| Crystal | Space group | Functional | Result |
|---|---|---|---|
| Ba4AuI2Br | P2/m | r2SCAN+rVV10 | mean Bader basin volume (Ba) 31.6 Å³; mean Bader basin volume (Au) 50.8 Å³; mean Bader basin volume (I) 52.9 Å³; mean Bader basin volume (Br) 40.3 Å³ |
| FeV₂O₆ | C2/m | r2SCAN+U | mean Bader basin volume (Fe) 9.7 Å³; mean Bader basin volume (V) 6.7 Å³; mean Bader basin volume (O) 13.1 Å³ |
| Ba₃GdIrO₆ | R3̄c | DFT (r2SCAN) | mean Bader basin volume (Ba) 23.0 Å³; mean Bader basin volume (Gd) 15.2 Å³; mean Bader basin volume (Ir) 13.3 Å³; mean Bader basin volume (O) 13.7 Å³ |
| Y2Hf2N3 | C2/m | DFT (r2SCAN) | mean Bader basin volume (Y) 14.2 Å³; mean Bader basin volume (Hf) 17.7 Å³; mean Bader basin volume (N) 14.0 Å³ |
| MnAu₂Zn₈ | Immm | DFT (r2SCAN) | mean Bader basin volume (Mn) 12.8 Å³; mean Bader basin volume (Au) 21.6 Å³; mean Bader basin volume (Zn) 13.8 Å³ |
| Sc₂CoSn₆ | Cmmm | DFT (r2SCAN) | mean Bader basin volume (Sc) 13.1 Å³; mean Bader basin volume (Co) 14.5 Å³; mean Bader basin volume (Sn) 26.7 Å³ |
| Au₇InGe₂ | I4/mmm | DFT (r2SCAN) | mean Bader basin volume (Au) 21.0 Å³; mean Bader basin volume (In) 15.6 Å³; mean Bader basin volume (Ge) 13.9 Å³ |
| Y₂MgSnC | P4/mmm | DFT (r2SCAN) | mean Bader basin volume (Y) 16.2 Å³; mean Bader basin volume (Mg) 6.8 Å³; mean Bader basin volume (Sn) 45.5 Å³; mean Bader basin volume (C) 22.5 Å³ |
| Nb2NiSe4S2 | C2/m | r2SCAN+rVV10 | mean Bader basin volume (Ni) 12.7 Å³; mean Bader basin volume (Nb) 12.6 Å³; mean Bader basin volume (Se) 26.1 Å³; mean Bader basin volume (S) 23.4 Å³ |
| Au₃Si | Pmmn | DFT (r2SCAN) | mean Bader basin volume (Au) 19.5 Å³; mean Bader basin volume (Si) 12.1 Å³ |
| Sr7Pt3 | Pnma | DFT (r2SCAN) | mean Bader basin volume (Sr) 26.7 Å³; mean Bader basin volume (Pt) 53.9 Å³ |
| Be₂MnCl₆ | C2/c | r2SCAN+U | mean Bader basin volume (Be) 1.8 Å³; mean Bader basin volume (Mn) 13.8 Å³; mean Bader basin volume (Cl) 32.0 Å³ |
| SbP₄O₁₂ | C2/c | DFT (r2SCAN) | mean Bader basin volume (Sb) 11.6 Å³; mean Bader basin volume (P) 2.8 Å³; mean Bader basin volume (O) 15.3 Å³ |
| C₃H₁₀I₃NO₃Pb | C2 | r2SCAN+rVV10 | mean Bader basin volume (N) 12.0 Å³; mean Bader basin volume (H) 4.3 Å³; mean Bader basin volume (Pb) 26.8 Å³; mean Bader basin volume (C) 7.5 Å³; mean Bader basin volume (O) 18.8 Å³; mean Bader basin volume (I) 51.3 Å³ |
| La₄RhPtTe₂ | P2/m | r2SCAN+rVV10 | mean Bader basin volume (La) 23.3 Å³; mean Bader basin volume (Rh) 32.1 Å³; mean Bader basin volume (Pt) 34.2 Å³; mean Bader basin volume (Te) 41.5 Å³ |
| LiFeBO₃ | P1 | r2SCAN+U | mean Bader basin volume (Li) 3.0 Å³; mean Bader basin volume (Fe) 10.7 Å³; mean Bader basin volume (B) 1.5 Å³; mean Bader basin volume (O) 14.5 Å³ |
| La₃Ga₂ | C2/c | DFT (r2SCAN) | mean Bader basin volume (La) 27.1 Å³; mean Bader basin volume (Ga) 30.0 Å³ |
| ScGaGe₂ | I4/mmm | DFT (r2SCAN) | mean Bader basin volume (Sc) 11.3 Å³; mean Bader basin volume (Ga) 18.0 Å³; mean Bader basin volume (Ge) 20.6 Å³ |
| NiRhTe4 | C2/m | r2SCAN+rVV10 | mean Bader basin volume (Ni) 12.7 Å³; mean Bader basin volume (Rh) 17.7 Å³; mean Bader basin volume (Te) 27.6 Å³ |
| Ca₃Mg₇Ag₂ | R3̄m | DFT (r2SCAN) | mean Bader basin volume (Ca) 17.9 Å³; mean Bader basin volume (Mg) 21.5 Å³; mean Bader basin volume (Ag) 51.8 Å³ |
| Rb₃Cu₂HgF₉ | C2 | r2SCAN+U | mean Bader basin volume (Rb) 23.4 Å³; mean Bader basin volume (Cu) 8.9 Å³; mean Bader basin volume (Hg) 17.1 Å³; mean Bader basin volume (F) 13.9 Å³ |
| Ca2Zn2Ga | C2/m | DFT (r2SCAN) | mean Bader basin volume (Ca) 15.7 Å³; mean Bader basin volume (Zn) 28.3 Å³; mean Bader basin volume (Ga) 26.8 Å³ |
| Ba₅AlAt₅ | C2/m | r2SCAN+rVV10 | mean Bader basin volume (Ba) 32.9 Å³; mean Bader basin volume (Al) 64.0 Å³; mean Bader basin volume (At) 62.7 Å³ |
| V₂O₅ | P2₁/c | r2SCAN+rVV10 | mean Bader basin volume (V) 7.1 Å³; mean Bader basin volume (O) 14.3 Å³ |